First-principles data

Compound & System & Method & Density of states within about 0.4 eV of the Fermi level [states/eV per atom] \\
\hline
D022 Al$_{3}$Ti & In$_{\mathrm{Ti}}$ defect, 1 of 16 replaced & DFT-HSE06 & 0.341 \\